Computed values

Formula	System	Method	Result
the third intermediate in the aqueous cleavage of the Si-Ge bond of SiH2(GeH3)-GeH3 (a cluster model of SiGe) by HF2⁻	4 further explicit waters, etchant at 1 mol/L, associative path; at this point: with the bond broken and a new group on the center	B3LYP-D4/C-PCM	r(Si–Ge_leaving) 4.722 angstrom
saddle point for cleavage of the Si-Ge bond of the SiH2(GeH3)-GeH3 model cluster of SiGe by H2O, in aqueous solution	no further explicit waters, etchant at 1 mol/L, direct path with no adduct; at this point: Si-O forms, Si-Ge breaks and H transfer	B3LYP-D4/C-PCM	r(Si–Ge_leaving) 3.074 angstrom; magnitude of the imaginary wavenumber 198 cm-1; d(Si–O) of the forming bond 1.820 angstrom; angle between the forming bond and the leaving-group bond 75 deg
the second transition state in the aqueous oxidation of the Si-Ge bond of Si(GeH3)3-GeH3 (a cluster model of SiGe) by H2O2 with NH3	3 further explicit waters, etchant at 1 mol/L, its parts already together, multistep oxidation; at this point: Ge-O forms, Si-Ge breaks and O-O breaks	B3LYP-D4/C-PCM	r(Si–Ge_leaving) 2.507 angstrom; magnitude of the imaginary wavenumber 479 cm-1
the first transition state in the aqueous oxidation of the Si-Ge bond of Si(GeH3)(OH)F-GeH3 (a cluster model of SiGe) by peracetic acid	3 further explicit waters, etchant at 1 mol/L, multistep oxidation; at this point: Si-O forms and H transfer	B3LYP-D4/C-PCM	r(Si–Ge_leaving) 2.398 angstrom; magnitude of the imaginary wavenumber 169 cm-1; d(Si–O) of the forming bond 2.194 angstrom; angle between the forming bond and the leaving-group bond 86 deg
second intermediate in the aqueous cleavage of the Si-Ge bond of SiH(GeH3)(OH)-GeH3 (a cluster model of SiGe) by F⁻ with NH4⁺	3 further explicit waters, etchant at 1 mol/L, its parts already together, associative path; at this point: with the bond broken and a new group on the center	B3LYP-D4/C-PCM	r(Si–Ge_leaving) 4.113 angstrom; interatomic distance between Si and F in the new bond 1.641 angstrom; bond angle between the newly attached and departing groups 173 deg